First-principles data

## amorphous In-Zn oxide (In:Zn = 1:5), O atom (bonded to 2 In and 2 Zn at 2.07 to 2.40 Å), defect-free, quenched sample 5
r2SCAN with semicore states results
remark: such values missed their lab check; a learned potential made the glass
nuclear quadrupole coupling constant C_Q of ¹⁷O: 4.23 MHz

## Rh(CH2CHCH2)(CO)2* → Rh(CO)2* + CH2CHCH2* on Rh(211) with 1.9 CH2CHCH2/nm² preadsorbed, 1.07 nm² surface supercell
harmonic transition-state theory on RPBE//rev-vdW-DF2 results
remark: the layer rearranges into a higher form than its reference, and a lower one may exist; may be too fast, as any rise to the separated fragments isn't counted
200 °C forward rate constant, log10(k/s⁻¹): 12.1
300 °C forward rate constant, log10(k/s⁻¹): 12.2
400 °C forward rate constant, log10(k/s⁻¹): 12.3
log10 γ (reaction probability per gas-phase collision with the surface, no blocking by the layer, 300 °C): 0.0

## rock salt Al0.67Sc0.33N with Hf on 2.08% of the cation sites and C on 2.08% of the anion sites, stress-free, one quasi-random Al31Sc16HfCN47 cell
r²SCAN results
remark: the same calculation in r2SCAN+rVV10 missed its lab check
energy referenced to the wurtzite polymorph: 141.9 meV per formula unit

## β-Si3N4(0001) surface with 6.0 NH2/nm² and 6.0 NH/nm², reaction N-GaMe2* + NH3 + NH3 → N-GaMe(NH2)* + CH4 + NH3 (co-reactant's ligand exchange; following N-H* + GaMe3 → N-GaMe2* + CH4; the grafted Ga is bonded to one N and one NH2 of the surface), 1.50 nm² surface cell
HSE06-D3(BJ)//r2SCAN+rVV10 results
remark: r2SCAN+rVV10 missed its lab check on barriers
activation energy from the adsorbed state: 1.78 eV
energy of the activated complex with the isolated reactants taken as zero: 0.94 eV
reverse barrier height measured from the adsorbed product state: 1.83 eV

## Al(CH3)ClF(ads) → AlClF(ads) + CH3(ads) on mixed-terminated (Al/Ru) RuAl(110)
RPBE//rev-vdW-DF2 results
forward activation barrier from the adsorbed reactant: 0.25 eV
transition-state energy referenced to the vapor-phase reactant: -0.76 eV

## Co in Fm-3m, surface step with line direction [011] on the (100) plane, non-reconstructed (3 -1 1) vicinal slab, 1 ML step height, 3.7 Å terrace width
RPBE on rescaled PBEsol geometries results
remark: such dipoles came out smaller than the few measured ones
dipole moment per step-edge period μ_step (positive for a work function decrease): 0.032 D

## SiO2 glass of ordinary density modelled by the bond-switching method, reaction Si-O + HCl → Si-Cl + H-O of one molecule with one Si-O bond, for one representative 1.62 Å Si–O bond, attacked Si coordinated by 4 O, leaving O by 2 Si, Si–O–Si angle 127°
PBE0-D3(BJ) on r2SCAN+rVV10 geometries results
remark: the same calculation in r2SCAN+rVV10 missed its lab check on reaction energies; the glass is a bond-switching model
product-state energy with the free molecule plus empty glass as the zero of energy (negative = more stable): 1.12 eV

## amorphous InGaZnO4 with 6.9 OH per nm², band of the Ga-O stretch of OH bonded to Ga and Mo (one mode per cell) at the reacting site after the step O-H* + MoO2Cl2 → O-MoO2Cl* + HCl, 1.2 nm² cell
r2SCAN+rVV10 results
remark: not checked against measurements; one small patch, and a learned potential made the glass; the product may have lower forms
IR intensity per cell with the field normal to the surface: 16 km/mol

## H loss from SiH3N(CH3)2* to give SiH2N(CH3)2* and H* on the Si-terminated (10-12) facet of NbSi2 already carrying 13.7 Si adatoms per nm², 1.53 nm² surface supercell
harmonic transition-state theory on optB88-vdW//rev-vdW-DF2 results
remark: the same calculation in rev-vdW-DF2 missed its lab check on clean surfaces' barriers; the layer has a lower arrangement that the search missed; the barrier may be too high, as the path starts above the reactants' lowest state; may be too fast, as any rise to the separated fragments isn't counted
log10 of the fraction of gas-phase collisions with the surface that lead to reaction at 300 °C: -4.8

## cubic Y2O3 in Ia-3, antimony replacing yttrium (Sb_Y), Y site surrounded by 6 O atoms averaging 2.28 Å away, m_tot(q = +1) = 1 μB, m_tot(q = 0) = 0 μB
HISS results
remark: one charge is never the lowest (negative U); the host also self-traps holes; such values missed their lab check
FWHM at 0 K of the luminescence from hole capture by a centre of charge 0: 0.56 eV

## wurtzite GaN in P63mc, In on Ga's site next to a vacancy of N, in its lowest form at each charge
r²SCAN results
remark: not checked against measurements
Ω_rel at q = 0: 4.4 Å^3
rate of change of formation energy with (001) in-plane biaxial tensile strain at charge 0: -1 meV/%
dE_f/dε for uniaxial stress ∥ [100] (ε > 0 in tension, q = 0, min. over orientations): -6 meV/%
strain sensitivity of the defect formation energy under [100] uniaxial tensile stress, signed maximum over orientations (q = 0): 10 meV/%

## Zn-Hf co-doped wurtzite GaN with 8.33% Zn and 8.33% Hf on the cation sites, (0001) film with εxx = εyy = +2% in the film plane, one Ga40Zn4Hf4N48 SQS supercell, all dipoles reversed together via the layered hexagonal structure
LDA results
remark: the same calculation in r2SCAN+rVV10 missed its lab check; real films switch at far lower fields
ideal coercive field from the steepest point of the switching energy profile, forward: 30.0 MV/cm
backward-switching intrinsic Ec, from the steepest gradient of the energy–polarization path: 30.1 MV/cm

## a-InZnO (In:Zn = 1:3), In atom (bonded to 5 O; 3.76 Å from the defect) at an O vacancy with one H 3.0 Å away (charge -1; as H on metal; the missing O was bonded to 1 In and 3 Zn; the metals nearest to the vacant site are Zn at 1.4 Å, Zn at 1.5 Å, In at 2.1 Å, Zn at 2.5 Å and Zn at 3.2 Å)
r²SCAN results
remark: not checked against measurements; a learned potential made the glass; it may ionize in a larger cell; metals trap two of the electrons, and in HSE06 such forms are almost never as stable as charge +1; without the cell's charged background, about 0.2 eV higher per unit of positive charge; with the core hole its sign may differ
initial-state contribution to the In 1s binding energy shift from the average over In atoms in the defect-free film: -0.15 eV
initial-state In 1s core-level binding energy shift relative to the same atom in the defect-free structure: -0.24 eV

## N diffusion along the Σ9 (114)[1-10] STGB in bcc Mo
RPBE results
remark: the same calculation in r2SCAN missed its lab check
energy penalty for substitutional occupancy by N relative to its most stable state there: 1.41 eV
relative energy of interstitial N, referenced to the most stable N state there: 0.00 eV

## luzonite AlGa3As4 in P-43m, molybdenum replacing gallium (Mo_Ga), ordered alloy, chemical potentials referenced to the elemental phases
r2SCAN with HSE06 band edges results
remark: not checked against measurements
energy of defect formation with the Fermi level at the gap centre: 2.68 eV
most stable charge state with the Fermi level at midgap: 1 e

## near-interface Ga_Hf in an a-HfO2/a-InGaZn4O7 stack, a-HfO2 side, 6.0 Å from interface 2, site with 6 O nearest neighbors
HSE results
remark: one site in one model; a metastable level; a charge may be bound only by the small cell; this method missed its lab check; includes rebonding
unrelaxed trap level (0 → -1, initial-state geometry) above the valence band top of amorphous InGaZn4O7: 3.05 eV
lattice relaxation energy following the vertical 0 → -1 transition: 1.74 eV
configuration coordinate displacement ΔQ for the 0/-1 transition: 7.4 amu^½ Å

## reaction Al(N(CH3)2)2(Cp)* → Al(N(CH3)2)(Cp)* + N(CH3)2* on Al/Cu-terminated η2-CuAl(001) (axes b < c < a)
rev-vdW-DF2 results
remark: this method missed its lab check; an adsorbate's ring lies on the surface, and has nearly left its metal
forward activation barrier from the adsorbed reactant: 0.79 eV

## bare amorphous Al2O3, surface O atom (bonded to 2 Al, and to Al of the adsorbate; 0.3 Å below the adsorbate-free surface's top heavy atom) beside intact adsorbed AlCl3, coverage 0.90 per nm²
r2SCAN on r2SCAN+rVV10 geometries results
remark: one small patch, and a learned potential made the glass; partly dissociated, with a bond stretched by over 18%; a bond of the surface opens
Bader charge on O in the ground state: -1.66 e
QTAIM charge of O in the presence of the core hole, including the hole's charge: -0.96 e

## the gas-phase ligand exchange Co(CH2CHCH2)(CO)3 + SiCl4 → CoCl(CO)3 + SiCl3CH2CHCH2
r2SCAN-D4//ωB97X-D3(BJ) results
remark: not checked against measurements
ΔHTS (298 K, singlet, step 1 of 2, vs. separated reactants): 169.6 kJ mol⁻¹

## uncovered β-Ga2O3 (010) surface, ordered monolayer of the alcohol C8H18O (R-OH → RO* + H*, R = octyl, H* on a surface anion)
r2SCAN+rVV10 on rev-vdW-DF2 geometries results
remark: not checked against measurements; the uncoated surface has a lower, rebuilt form; a small difference, which magnifies errors; at one density or more, includes a rearrangement of the surface
ΔE per added molecule (1.46 → 2.91 molecules/nm², ΔE < 0 favorable): -2.1 eV
ΔE per added molecule (2.91 → 4.37 molecules/nm², ΔE < 0 favorable): -2.3 eV

## P-3m1 hexagonal La2O3 (0001) film, free-standing, 6 cation layers, indexed on a 3.9 × 3.9 × 6.1 Å cell, 2×2 cell, bare, doped with 2 N for O and 1 O vacancy per 53 Å² cell, dopants in the outermost cation layer
r2SCAN+rVV10 results
remark: not checked against measurements
⟨CN⟩(N–cation): 6
mean distance from N to its bonded neighbours: 2.690 Å
mean Bader charge qB of nitrogen: -1.75 e
N–N nearest-neighbour separation: 3.93 Å
d_min(N–V_O): 2.80 Å
average bond vector change in regions remote from the dopants: 0.01 Å

## clean Ru(0001), band of the antisymmetric deformation of CH3 bonded to two Ru (mixed with the umbrella of CH3 bonded to two Ru; the higher in wavenumber of 2 such; one mode per cell) at the reacting site after the step AlMe3 → AlMe2* + Me*, 1.0 nm² supercell
r2SCAN+rVV10 results
remark: not checked against measurements; the product may have lower forms
IR intensity per cell with the field normal to the surface: 0.1 km/mol

## interstitial H near the interface of SiO2 on Si0.5Ge0.5(001) strained to Si, 5.4 Å inside a-SiO2 from interface 1, coordinated by 1 O (q = +1) or 1 Si (q = -1)
r²SCAN results
remark: one site in one model; its depth differs with its charge; the same calculation in HSE06 missed its lab check
effective correlation energy U_eff at charge state 0: -0.99 eV

## (01-12) facet of InF3, reaction In* + THF(g) → In(THF)* at a top In atom (originally bonded to 6 F), surface unit cell of 1.17 nm²
RPBE//r2SCAN+rVV10 results
remark: not checked against measurements
ΔE_uptake of the ligand: -0.19 eV

## amorphous In-Ga-Zn oxide (In:Ga:Zn = 1:2:1), O atom (bonded to 1 In, 2 Ga and 1 Zn; 2.83 Å from the defect) at interstitial H (charge -1; as H on metal; nearest metals Ga at 1.5 Å, Zn at 2.3 Å, Ga at 3.1 Å, Ga at 3.2 Å and Ga at 3.2 Å)
r²SCAN results
remark: such values missed their lab check; a learned potential made the glass; usually not the lowest form at this charge; the sign means little, as η is near 1
nuclear quadrupole coupling constant C_Q of ¹⁷O: 1.41 MHz
quadrupolar asymmetry: 0.91

## a-GaZnO (Ga:Zn = 1:1), hydroxyl's O at interstitial H (charge +1)
r²SCAN results
remark: such values missed their lab check; a learned potential made the glass; some sites include a lasting rearrangement of the glass
9-site mean of the magnitude of C_Q = eQV_zz/h for O-17 bound to 1 Ga and 2 Zn: 4.79 MHz
average absolute quadrupolar coupling constant C_Q of O-17, 5 sites bonded to 3 Zn: 5.70 MHz

## zinc-blende InP, rhodium replacing indium (Rh_In), net magnetization 2 μB (q = 0), 3 μB (q = -1)
HSE results
remark: the spin is unsure; such values missed their lab check
reorganisation energy λ for q = 0, starting at the q = -1 equilibrium geometry: 0.19 eV
dimensionless Huang–Rhys coupling constant S for the defect relaxing in charge state 0 from its charge -1 geometry: 12
effective vibrational energy ħΩ of the charge 0 state along the 0/-1 configuration coordinate: 15 meV
reorganisation energy λ for q = -1, starting at the q = 0 equilibrium geometry: 0.20 eV
dimensionless Huang–Rhys coupling constant S for the defect relaxing in charge state -1 from its charge 0 geometry: 12
effective vibrational energy ħΩ of the charge -1 state along the 0/-1 configuration coordinate: 15 meV

## gas-phase ion-pair formation e⁻ + Pt(MeCp)HMe2 → Pt(MeCp)HMe⁺ + CH3⁻ + e⁻
PBE0-D3(BJ)//ωB97X-D3(BJ) results
remark: not checked against measurements
thermodynamic threshold energy at 0 K: 9.19 eV

## Si2N2O in Cmc21, interstitial vanadium diffusion, path: the lowest for long-range travel along one line, charge +2
HSE results
remark: not checked against measurements
barrier height for migration: 0.63 eV

## Ge(111), with one H on each top Ge atom, etch step (*Ge)3GeCl + HCl(g) → (*Ge)2GeCl2 + *GeH (HCl breaking the Ge-Ge back bond), 1.25 nm² cell
transition-state theory on rev-vdW-DF2//r2SCAN+rVV10 results
remark: r2SCAN+rVV10 missed its lab check on barriers
log10 of the reaction rate per free site in s⁻¹ from the gas phase at 1 Torr and 25 °C: -24.9
log10 of the reaction rate per free site in s⁻¹ from the gas phase at 1 Torr and 250 °C: -12.9
log10 of the reaction rate per free site in s⁻¹ from the gas phase at 1 Torr and 600 °C: -6.4
log base 10 of the per-second reaction rate constant of the adsorbed species at 25 °C: -19.1
log base 10 of the per-second reaction rate constant of the adsorbed species at 250 °C: -5.8

## (001) facet of SnF4, reaction Sn* + PEt3(g) → Sn(PEt3)* at a top Sn atom (originally bonded to 6 F), surface unit cell of 1.65 nm²
RPBE//r2SCAN+rVV10 results
remark: not checked against measurements; a state may be metastable
ΔE_uptake of the ligand: -1.58 eV

## fcc Cu bicrystal with substitutional Al at its Σ5 (310)[001] symmetric tilt boundary, 0 K tensile test normal to the GB at fixed cross section, one Al solute per 0.20 nm² of GB, bicrystal model with 40 sites, 3.6 Å smallest width and 12 Å GB spacing, elongation relative to the clean bicrystal, tension positive
GGA-PBEsol results
normal stress under 0% tensile strain: -1.0 GPa
normal stress under 3% tensile strain: 4.4 GPa
normal stress under 6% tensile strain: 9.2 GPa
normal stress under 9% tensile strain: 13.1 GPa
normal stress under 12% tensile strain: 16.2 GPa
normal stress under 15% tensile strain: 17.8 GPa